Calculated properties

Q: What does r2SCAN meta-GGA give for GaIn4P5 (space group Imm2)?
A: The enthalpy of formation is -0.4 eV atom⁻¹.